First-principles data

compound	symmetry	system	method	remark	result
In7NAs6	R3m	-	PET-OMat-S (machine-learned potential)	-	VRH shear modulus G 24.11 GPa; Young's modulus (Voigt–Reuss–Hill average) 62.63 GPa; elastic tensor component C11 84.36 GPa; elastic tensor component C12 37.59 GPa; elastic tensor component C13 29.79 GPa; elastic tensor component C33 105.0 GPa
VCuCd2	P4/mmm	in the unit cell of VCuGa2	PBEsol	doubtful: a control may not isolate what it is meant to, or may not be quite as described	VRH shear modulus G 76.79 GPa; Young's modulus (Voigt–Reuss–Hill average) 211.3 GPa; elastic tensor component C11 343.0 GPa; elastic tensor component C12 239.1 GPa; elastic tensor component C13 272.5 GPa; elastic tensor component C33 303.5 GPa
In3Ga4Sb3As4	R3m	-	PET-OMat-S (machine-learned potential)	-	VRH shear modulus G 24.66 GPa; Young's modulus (Voigt–Reuss–Hill average) 62.78 GPa; elastic tensor component C11 82.76 GPa; elastic tensor component C12 28.41 GPa; elastic tensor component C13 24.80 GPa; elastic tensor component C33 94.09 GPa
BaSCl	C2/m	-	PET-MAD-S 1.6 (machine-learned potential)	-	VRH shear modulus G 8.75 GPa; Young's modulus (Voigt–Reuss–Hill average) 23.37 GPa; Poisson's ratio (Voigt–Reuss–Hill average) 0.335; longitudinal wave velocity of the polycrystalline aggregate 3.042 km s⁻¹; shear sound speed (polycrystalline) 1.514 km s⁻¹; elastic-constant Debye temperature TD 163.3 K
Mo2Ru7Co	P3m1	-	PET-OMat-S (machine-learned potential)	-	VRH shear modulus G 128.9 GPa; Young's modulus (Voigt–Reuss–Hill average) 332.1 GPa; elastic tensor component C11 433.9 GPa; elastic tensor component C12 184.8 GPa; elastic tensor component C13 159.5 GPa; elastic tensor component C33 478.1 GPa
ZrNi2Sb	P63/mmc	-	PET-OMat-S (machine-learned potential)	-	VRH shear modulus G 60.87 GPa; Young's modulus (Voigt–Reuss–Hill average) 160.2 GPa; elastic tensor component C11 231.0 GPa; elastic tensor component C12 134.4 GPa; elastic tensor component C13 96.05 GPa; elastic tensor component C33 203.1 GPa
SrPtGa6	P4/mmm	-	MACE-MPA-0 (machine-learned potential)	-	VRH shear modulus G 28.57 GPa; Young's modulus (Voigt–Reuss–Hill average) 74.41 GPa; elastic tensor component C11 99.90 GPa; elastic tensor component C12 34.96 GPa; elastic tensor component C13 48.02 GPa; elastic tensor component C33 104.9 GPa
HfS2	P-3m1	on the lattice of PtS2	r2SCAN+D3(BJ)	-	VRH shear modulus G 62.02 GPa; Young's modulus (Voigt–Reuss–Hill average) 157.8 GPa; elastic tensor component C11 208.4 GPa; elastic tensor component C12 57.24 GPa; elastic tensor component C13 77.95 GPa
Ni3Sb4	C2/m	-	MACE-MPA-0 (machine-learned potential)	-	VRH shear modulus G 27.99 GPa; Young's modulus (Voigt–Reuss–Hill average) 76.26 GPa; Poisson's ratio (Voigt–Reuss–Hill average) 0.362; longitudinal wave velocity of the polycrystalline aggregate 3.977 km s⁻¹; shear sound speed (polycrystalline) 1.848 km s⁻¹; elastic-constant Debye temperature TD 231.4 K
InGa4AlP6	Pmm2	-	GFN1-xTB (tight binding)	-	VRH shear modulus G 36.67 GPa; Young's modulus (Voigt–Reuss–Hill average) 93.95 GPa; Poisson's ratio (Voigt–Reuss–Hill average) 0.281; Vickers hardness (empirical model) 5.537 GPa; longitudinal wave velocity of the polycrystalline aggregate 5.706 km s⁻¹; shear sound speed (polycrystalline) 3.148 km s⁻¹
Se2I	C2/m	-	rev-vdW-DF2	doubtful: the cell is unstable against strain in DFT	VRH shear modulus G 7.91 GPa; Young's modulus (Voigt–Reuss–Hill average) 21.03 GPa; Poisson's ratio (Voigt–Reuss–Hill average) 0.329
CaGaIn	P63/mmc	-	SevenNet-l3i5 (machine-learned potential)	-	VRH shear modulus G 11.57 GPa; Young's modulus (Voigt–Reuss–Hill average) 31.57 GPa; elastic tensor component C11 67.93 GPa; elastic tensor component C12 43.40 GPa; elastic tensor component C13 33.62 GPa; elastic tensor component C33 34.28 GPa
Li2GeSe3	Imm2	-	PET-OMat-S (machine-learned potential)	-	VRH shear modulus G 10.84 GPa; Young's modulus (Voigt–Reuss–Hill average) 28.83 GPa; Poisson's ratio (Voigt–Reuss–Hill average) 0.330; longitudinal wave velocity of the polycrystalline aggregate 3.402 km s⁻¹; shear sound speed (polycrystalline) 1.714 km s⁻¹; elastic-constant Debye temperature TD 197.6 K
Ir7Sn	Fm-3m	in the unit cell of Pt7Sn	PET-OMat-S (machine-learned potential)	-	VRH shear modulus G 122.7 GPa; Young's modulus (Voigt–Reuss–Hill average) 308.4 GPa; elastic tensor component C11 345.0 GPa; elastic tensor component C12 145.2 GPa; elastic tensor component C44 140.7 GPa; Poisson's ratio (Voigt–Reuss–Hill average) 0.257
K2AgAuTe2	P-6m2	-	MACE-MPA-0 (machine-learned potential)	-	VRH shear modulus G 12.12 GPa; Young's modulus (Voigt–Reuss–Hill average) 31.01 GPa; elastic tensor component C11 70.13 GPa; elastic tensor component C12 36.82 GPa; elastic tensor component C13 5.80 GPa; elastic tensor component C33 22.21 GPa
Ba2Zn2Pb	C2/c	-	PET-OMAD-S (machine-learned potential)	-	VRH shear modulus G 12.74 GPa; Young's modulus (Voigt–Reuss–Hill average) 33.10 GPa; Poisson's ratio (Voigt–Reuss–Hill average) 0.300; longitudinal wave velocity of the polycrystalline aggregate 2.572 km s⁻¹; shear sound speed (polycrystalline) 1.375 km s⁻¹; elastic-constant Debye temperature TD 146.8 K
WTi5Al2	P-4m2	-	PET-OMat-S (machine-learned potential)	-	VRH shear modulus G 43.04 GPa; Young's modulus (Voigt–Reuss–Hill average) 115.8 GPa; elastic tensor component C11 206.0 GPa; elastic tensor component C12 92.97 GPa; elastic tensor component C13 69.34 GPa; elastic tensor component C33 251.9 GPa
MoCu3Co2	P-6m2	-	MACE-MPA-0 (machine-learned potential)	-	VRH shear modulus G 51.61 GPa; Young's modulus (Voigt–Reuss–Hill average) 140.9 GPa; elastic tensor component C11 273.9 GPa; elastic tensor component C12 193.3 GPa; elastic tensor component C13 93.51 GPa; elastic tensor component C33 278.4 GPa
LaTaSbO6	P312	-	CHGNet 0.3.0 (machine-learned potential)	-	VRH shear modulus G 26.58 GPa; Young's modulus (Voigt–Reuss–Hill average) 74.17 GPa; elastic tensor component C11 201.4 GPa; elastic tensor component C12 137.8 GPa; elastic tensor component C13 90.96 GPa; elastic tensor component C33 111.5 GPa
Mg3HgS3Se	Amm2	-	PET-OMat-S (machine-learned potential)	-	VRH shear modulus G 17.46 GPa; Young's modulus (Voigt–Reuss–Hill average) 46.96 GPa; Poisson's ratio (Voigt–Reuss–Hill average) 0.345; longitudinal wave velocity of the polycrystalline aggregate 4.443 km s⁻¹; shear sound speed (polycrystalline) 2.163 km s⁻¹; elastic-constant Debye temperature TD 247.6 K
Sr4SbAsBr2	I-4m2	-	PBEsol	-	VRH shear modulus G 18.48 GPa; Young's modulus (Voigt–Reuss–Hill average) 45.77 GPa; elastic tensor component C11 83.21 GPa; elastic tensor component C12 13.04 GPa; elastic tensor component C13 11.59 GPa
C24H14N2O2Se2	P21/c	-	rVV10	-	VRH shear modulus G 4.40 GPa; Young's modulus (Voigt–Reuss–Hill average) 12.01 GPa; Poisson's ratio (Voigt–Reuss–Hill average) 0.366
rocksalt neptunium antimonide	-	-	MACE-MPA-0 (machine-learned potential)	-	VRH shear modulus G 33.70 GPa; Young's modulus (Voigt–Reuss–Hill average) 84.43 GPa; elastic tensor component C11 164.9 GPa; elastic tensor component C12 2.95 GPa; elastic tensor component C44 16.97 GPa; Poisson's ratio (Voigt–Reuss–Hill average) 0.253
HgCd7S6Se2	P3m1	-	PET-OMat-S (machine-learned potential)	-	VRH shear modulus G 16.69 GPa; Young's modulus (Voigt–Reuss–Hill average) 45.07 GPa; elastic tensor component C11 73.64 GPa; elastic tensor component C12 42.06 GPa; elastic tensor component C13 34.28 GPa; elastic tensor component C33 83.55 GPa
In4NP2As	I-42m	-	PET-OMat-S (machine-learned potential)	-	VRH shear modulus G 31.51 GPa; Young's modulus (Voigt–Reuss–Hill average) 81.23 GPa; Γ-point frequency of the computational cell's topmost phonon branch 455.6 cm-1; Poisson's ratio (Voigt–Reuss–Hill average) 0.289; Vickers hardness (empirical model) 4.758 GPa; longitudinal wave velocity of the polycrystalline aggregate 4.496 km s⁻¹
BiSF	P3m1	-	PET-MAD-S 1.6+D3(BJ) (machine-learned potential)	-	VRH shear modulus G 19.37 GPa; Young's modulus (Voigt–Reuss–Hill average) 50.20 GPa; E − E(Pnma) 75.02 meV per atom; Poisson's ratio (Voigt–Reuss–Hill average) 0.296
PdCo2Ge2	P4/mbm	-	MACE-MPA-0 (machine-learned potential)	-	VRH shear modulus G 50.53 GPa; Young's modulus (Voigt–Reuss–Hill average) 136.8 GPa; elastic tensor component C11 232.3 GPa; elastic tensor component C12 151.8 GPa; elastic tensor component C13 96.68 GPa; elastic tensor component C33 246.5 GPa
Hf2ZrCo9	R-3m	-	PET-OMat-S (machine-learned potential)	-	VRH shear modulus G 75.47 GPa; Young's modulus (Voigt–Reuss–Hill average) 196.4 GPa; elastic tensor component C11 270.6 GPa; elastic tensor component C12 122.2 GPa; elastic tensor component C13 101.4 GPa; elastic tensor component C33 288.4 GPa
barium cuprate	Cmmm	-	PBEsol	-	VRH shear modulus G 25.70 GPa; Young's modulus (Voigt–Reuss–Hill average) 71.15 GPa; Poisson's ratio (Voigt–Reuss–Hill average) 0.385; longitudinal wave velocity of the polycrystalline aggregate 4.593 km s⁻¹; shear sound speed (polycrystalline) 1.989 km s⁻¹; elastic-constant Debye temperature TD 271.9 K
RuTi3Al4	P4/mmm	-	MACE-MPA-0 (machine-learned potential)	-	VRH shear modulus G 55.17 GPa; Young's modulus (Voigt–Reuss–Hill average) 147.3 GPa; elastic tensor component C11 193.8 GPa; elastic tensor component C12 115.5 GPa; elastic tensor component C13 137.2 GPa; elastic tensor component C33 169.9 GPa
Co2Ni2GeSi	P4mm	-	MACE-MPA-0 (machine-learned potential)	-	VRH shear modulus G 44.21 GPa; Young's modulus (Voigt–Reuss–Hill average) 122.3 GPa; elastic tensor component C11 196.8 GPa; elastic tensor component C12 180.7 GPa; elastic tensor component C13 133.4 GPa; elastic tensor component C33 287.8 GPa
SrAuGe2	Cmcm	-	PET-MAD-S 1.6 (machine-learned potential)	-	VRH shear modulus G 23.16 GPa; Young's modulus (Voigt–Reuss–Hill average) 62.28 GPa; Poisson's ratio (Voigt–Reuss–Hill average) 0.345; longitudinal wave velocity of the polycrystalline aggregate 3.538 km s⁻¹; shear sound speed (polycrystalline) 1.723 km s⁻¹; elastic-constant Debye temperature TD 203.0 K